First-principles data

Compound; Space group; Case; Theory; Remark; Result
Ta-V compound Ta₇V; Pmmm; (100) biaxial strain, ε = +1.6%; DFT (PBEsol); -; "density of states within about 0.2 eV of the Fermi level 1.413 states/eV per atom; energy relative to the unstrained cell 6.236 meV/atom; mean in-plane stress, positive in tension 3.813 GPa"
Ta-Nb-Ru compound TaNb₄Ru₅; P2/m; pressure: 2.5 GPa; DFT (r2SCAN); -; density of states within about 0.2 eV of the Fermi level 0.621 states/eV per atom
GaIn₃N₂Sb₂; Pm; -; MACE-MPA-0 (machine-learned potential); doubtful: it relaxed to a cell whose proportions differ from the given one's by over 8%; volume 23.8 Å³ per atom
Hf2Ta2S5Se3; P3m1; at 6 GPa; r²SCAN-L; -; calculated band gap 0.00 eV
Zr2Ti2Hg; Cmmm; -; PET-OMat-S (machine-learned potential); -; bulk modulus 90 GPa
Al₅Sb₃Se₃; Pmm2; +0.8% uniaxial deformation along [010]; DFT (PBEsol); -; mean electron effective mass 0.20 electron masses
β-cristobalite SiO₂; I4̄2d; [100], [001] shear strain component = +2.25%; non-SCC DFTB (tight binding); -; "energy relative to the unstrained cell 0.568 meV/atom; shear stress 0.584 GPa"
La₆InSe₈ (lanthanum indium selenide); Fm3̄m; -; DFT (PBEsol); -; bulk modulus 63 GPa
Cu-Pt-Pd-Au compound CuPtPd₄Au₂; I4/mmm; -; PET-OMat-S (machine-learned potential); -; formation energy -0.09 eV per atom
MoRh3Al2; P4/mmm; +1.5% uniaxial strain along [001]; DFT (PBEsol); -; "energy relative to the unstrained cell 2.355 meV/atom; uniaxial stress, positive in tension 3.223 GPa"
Mn2Au5; C2/m; no spin; DFT (r2SCAN); -; "reflectance at 589 nm 65.15 %; extinction coefficient at 589 nm 4.298; extinction coefficient at 193 nm 1.716"
CrB-type YSi; -; [001], [010] shear strain component = +1.5%; rMGGAC; -; "density of states within about 0.2 eV of the Fermi level 0.446 states/eV per atom; mean Fermi velocity 4.975 10⁵ m/s"